Calculated properties

Compound; Space group; Case; Functional; Remark; Result
gaseous Mg(EtCp)F; -; name: (ethylcyclopentadienyl)fluoromagnesium; ωB97M-V//ωB97X-D3(BJ); -; cation energy change on optimisation from the neutral molecule's geometry -0.35 eV
gaseous HfCl(OH); -; name: chloro(hydroxo)hafnium; G0W0@ωB97X-D3(BJ)//ωB97X-D3(BJ); "not checked against measurements; the spin-orbit correction may lower a closed shell slightly too much"; "binding energy of occupied level 1, counted from the highest, with levels of like energy grouped 7.3 eV; binding energy of occupied level 2, counted from the highest, with levels of like energy grouped 11.8 eV; binding energy of occupied level 3, counted from the highest, with levels of like energy grouped 12.6 eV; binding energy of occupied level 4, counted from the highest, with levels of like energy grouped 12.9 eV; binding energy of occupied level 5, counted from the highest, with levels of like energy grouped 17.7 eV; binding energy of occupied level 6, counted from the highest, with levels of like energy grouped 24.2 eV"
a single Ag adatom on Rh(110); -; -; PBEsol; -; "d_min(adatom–Rh) at the saddle point of the lowest-energy hopping path 2.59 angstrom; Δz from the clean surface's topmost atom, at the saddle point of the hop with the lowest activation energy 1.64 angstrom; atoms-in-molecules (AIM) charge at the saddle point of the minimum-barrier hop 0.07 e; magnitude of the adatom's Hirshfeld magnetic moment (spin only) at the easiest hop's transition state 0.00 μB"
Ta at the Σ13 (320)[001] symmetric tilt grain boundary in fcc Cu; -; one solute atom per 0.69 nm²; PBEsol; the same calculation in r2SCAN missed its lab check; E_seg,min (from a bulk Cu substitutional site, negative if bound) -0.81 eV
O_i defect in amorphous In-Ga-Zn oxide, cation ratio In:Ga:Zn = 4:2:3; -; at a site where it rests at charge 0 as a peroxide ion, with O bonded to In at 2.14 Å, In at 2.25 Å, In at 2.34 Å, and O bonded to In at 2.15 Å; r2SCAN; "a learned potential made the glass; not checked against measurements, and a related check on crystals missed; one site in one model; includes a lasting rearrangement of the glass"; trap level E_t − E_v (2−/0) 0.68 eV
amorphous gallium-zinc oxide (1:1 Ga:Zn); -; O atom (bonded to 2 Ga and 1 Zn at 1.80 to 1.98 Å), non-defective cell, melt-quench realization 4; r2SCAN; "such values missed their lab check; a learned potential made the glass"; "¹⁷O quadrupolar coupling constant C_Q 4.55 MHz; asymmetry η_Q of the quadrupole coupling tensor 0.46"
C on Si's site near the interface of SiO2 on Si(001) (model 3); -; 1.4 Å into the amorphous SiO2 from interface 2, at a site bonded to 4 O, Fermi level at the VBM of Si, against graphite and Si; HSE06; "one site in one model; not checked against measurements"; "formation energy, charge state 0 7.41 eV; formation energy, charge state -1 10.08 eV"
monoclinic Ga2O3; -; S incorporated on the O sublattice, three-coordinated O site next to two octahedral Ga, defect charge +2, S relaxed away from the ideal site, carrier scattering omitted, defect concentration 1×10²⁰ cm⁻³; r2SCAN + T-matrix and Boltzmann transport; "this method missed its lab check on dopants that give free carriers; the defect's scattering is probably a little low; the longest shear waves are probably too slow"; average inverse relaxation time for phonon-defect scattering at 1 THz 0.81 ns⁻¹
CHCCCHCCO(ads) → CHCCCHC(ads) + CO(ads) on Ir(100); -; -; optB88-vdW//rev-vdW-DF2; not checked against measurements; ΔE_r (each adsorbed species calculated separately) -0.41 eV
amorphous HfO2 with 6.7 OH per nm²; -; "band of the O-H stretch of hydrogen-bonded OH bonded to two Hf (the higher in wavenumber of 2 such; one mode per cell) at the reacting site after the step O-H* + O-HfCl3* → (O)2HfCl2* + HCl (earlier: HfCl4 binds at O-H and loses Cl as HCl), 1.2 nm² cell"; r2SCAN+rVV10; "not checked against measurements; one small patch, and a learned potential made the glass; the product may have lower forms"; per-cell infrared absorption intensity for light polarized normal to the surface 0.1 km/mol
ZrSiO4; I41/amd; Al on Si's site next to P on Si's site, charge +1, spin 1/2, about Cs symmetry, nucleus: Al with 4 O at 1.71 to 1.81 Å, part of the defect, 1.81 Å from the atom with the most spin; HSE06; -; "net spin within the atom's Voronoi cell -0.005 electrons; site-projected net spin of s character (PAW sphere) -0.003 electrons; p contribution to the site's PAW-sphere spin magnetisation -0.006 electrons"
InP(110) + 1.4 I/nm² (adsorbed on the bare surface); -; surface unit cell of 1.47 nm²; r2SCAN+rVV10; this method missed its lab check on level shifts; E_vac(modified) − E_vac(unmodified), each relative to the potential deep in the slab 0.31 eV
SiMe3(NMe2) adsorbed on GaAs(100)-(2×2), ending in As-S pairs; -; coverage 0.78 per nm², intact; rev-vdW-DF2//r2SCAN+rVV10; not checked against measurements; electronic adsorption energy ΔE_ads, exothermic negative -0.63 eV
reaction SiH2I2* → SiHI2* + H* on Si-terminated PtSi(011) (axes b < a < c) precovered with 4.4 PF3 per nm²; -; 1.58 nm² surface supercell; rev-vdW-DF2; "the layer has a lower arrangement that the search missed; the layer rearranges into a lower form than its reference; the search may have missed a lower arrangement of the layer"; "stretched Si-H bond length in the TS geometry (bond breaking) 1.71 angstrom; abs(ν_imag) at the TS, rigid slab 203 cm⁻¹; net Bader charge of the adsorbate at the transition state -0.15 e; ZPE correction to the forward barrier -0.10 eV"
clean (110) surface of NiAl; -; "C atom (in a molecule with no bond to the surface; bonded to 3 H and C) of intact adsorbed Pt(MeCp)Me3, 1.08 nm⁻² coverage"; r2SCAN on r2SCAN+rVV10 geometries; -; "ground-state Bader charge of C 0.01 e; Bader charge of C with the core hole (hole charge included) -1.16 e; Bader electrons gained by the adsorbate upon core-hole creation (overestimates the charge transfer) 0.31"
amorphous In-Ga-Zn oxide (In:Ga:Zn = 3:1:2); -; "O atom (bonded to 2 In, 1 Ga and 1 Zn; 3.37 Å from the defect) at interstitial H (charge -1; as a hydroxyl; nearest metals Ga at 2.6 Å, In at 2.7 Å, In at 2.7 Å, Zn at 2.8 Å and Zn at 2.8 Å)"; r2SCAN; "such values missed their lab check; a learned potential made the glass; metals trap two of the electrons, and in HSE06 such forms are almost never as stable as charge +1; includes a lasting rearrangement of the glass"; "¹⁷O quadrupolar coupling constant C_Q 2.06 MHz; asymmetry η_Q of the quadrupole coupling tensor 0.79"
AlN; -; Zr–Mg defect pair (Zr_Al–Mg_Al), charge +1, spin 1/2, about Cs symmetry, nucleus: Al with 4 N at 1.89 to 1.90 Å, 2.85 Å from the atom with the most spin; DD-PBE0 on HSE06 geometries; -; "²⁷Al C_Q 1.20 MHz; net spin within the atom's Voronoi cell -0.005 electrons"
interfacial Sb at coincident Mo(110)/TiN(001); -; on the most open Mo position, 1 solute per 0.84 nm², 12:10 surface-cell ratio, 26.2° in-plane rotation, TiN under -1.9% and -4.1% strain; r2SCAN; "not checked against measurements; an idealized interface, with no sites tried inside the TiN"; E_seg vs. substitutional solute in bulk Mo (E_seg < 0: segregation favored) -0.28 eV
unpassivated (0001) face of hexagonal La2O3; -; ordered monolayer of the phosphonic acid C12H27O3P (R-PO(OH)2 → RPO3H* + H*, R = dodecyl, H* on a surface anion); r2SCAN+rVV10 on rev-vdW-DF2 geometries; "this kind of calculation missed its lab check; at one density or more, protons moved, so the layer isn't quite the equation's product; at one density or more, includes a rearrangement of the surface"; energetically most favorable coverage on a per-molecule basis (out of 2.99, 3.74 and 4.99) 2.99 molecules/nm²
Au; Fm-3m; free-standing 1.19 nm thick (111) film, 5 atomic layers, with 6.8 F atoms/nm² adsorbed in an ordered layer on the top face, 300 K, current along [10-1]; RPBE on rescaled r2SCAN geometries; not checked against measurements; "Sharvin conductance per unit width 10.0 G₀/nm; ballistic conductance per unit area 0.640 ×10¹⁵ S/m²; specific ballistic conductance (G/A) divided by its bulk value 0.733; σ/σ_bulk (same constant τ) 0.570; ballistic conductance ratio G/G_clean (same crystallographic direction) 0.711"
second intermediate in the aqueous cleavage of the Si-H bond of SiH(SiH3)(OH)-H (a cluster model of silicon) by OH⁻; -; "3 further explicit waters, etchant at 1 mol/L, associative path; at this point: with the bond broken and a new group on the center"; ωB97M-V/SMD//B3LYP-D4; -; "intrinsic atomic orbital partial charge on the central silicon atom 1.23 e; IAO charge on the leaving H -0.50 e"
W(CO)3* on W(110); -; -; RPBE//rev-vdW-DF2; the same calculation in rev-vdW-DF2 missed its lab check; formation energy referenced to solid W and gas-phase CH4, H2O and H2 4.23 eV
reduced-density amorphous InGaZnO4 (ρ = 5.24 g cm⁻³); -; "Ga atom (bonded to 4 O; 3.21 Å from the defect) at an O vacancy (charge +2; the missing O was bonded to 1 In and 2 Ga; nearest metals Ga at 2.0 Å, In at 2.6 Å, Zn at 2.8 Å, Ga at 2.8 Å and Ga at 3.2 Å)"; r2SCAN; "not checked against measurements; a learned potential made the glass; includes a lasting rearrangement of the glass; without the cell's charged background, about 0.2 eV higher per unit of positive charge; with the core hole its sign may differ"; "initial-state ΔBE(Ga 1s) vs. the Ga mean in the defect-free film -0.05 eV; Ga 1s BE shift (initial state only, same atom, defective minus pristine) -0.08 eV"
Pd_3 cluster on TiN(111) with O at 100% of the next-layer N sites; -; lowest-lying isomer found, unreacted with the support; RPBE; "the same calculation in r2SCAN+rVV10 missed its lab check; an idealized termination"; "cluster binding energy per atom vs. separated adatoms on the surface (positive = bound) 0.41 eV; binding energy of one atom to the rest of the adsorbed cluster, relative to an isolated adatom (positive if bound) 0.97 eV; per-atom atomisation energy of the adsorbed cluster into gas-phase atoms, leaving the clean slab 1.26 eV"